Computed values

* Sn2RbCsBr6 (R32, No. 155): r²SCAN+D3(BJ)-ATM (remark: doubtful: the cell and its end members may not have kept one structure) E_mix (ref. CsSnBr3 and RbSnBr3, both R-3c) 1.681 meV/atom